Computed values

Crystal & Space group & Theory & Result \\
\hline
RuNiCsBr$_{6}$ & P312, trigonal & r²SCAN+U+rVV10 & electron density of states mass 8.7 m_e; effective density of conduction states at 300 K 6.4e+20 per cm³; distance to the next conduction band of its spin 1.15 eV; hole mass 11 m_e; hole density of states mass 8.9 m_e; effective density of valence states at 300 K 6.6e+20 per cm³ \\
C13H13Cl2CuN3OS & P-1 & r²SCAN+rVV10 & electrons per atom (filled shells, Cl 3p) 5.6; band centre from the valence band top (filled shells, Cl 3p) -2.37 eV \\
Pt$_{2}$Ca$_{13}$ & P$\bar{1}$, triclinic & DFT-r2SCAN & states at the Fermi level 0.87 per eV per atom \\
In$_{3}$PdK$_{3}$O$_{8}$ & R$\bar{3}$m, rhombohedral & DFT-r2SCAN & electrons per atom (filled shells, In 5p) 0.7; band centre from the valence band top (filled shells, In 5p) -2.89 eV; electrons per atom (filled shells, O 2p) 5.0; band centre from the valence band top (filled shells, O 2p) -2.06 eV \\